| compound | space group | functional | result |
|---|---|---|---|
| PdPtB | P2/m | r²SCAN+rVV10 | average DOS within approximately ±0.4 eV of the Fermi level 0.253 states/eV per atom |
| Ti2W10Al3Cu | Fmm2 | r2SCAN meta-GGA | distance from Cu to its farthest first-shell neighbor 2.787 Å |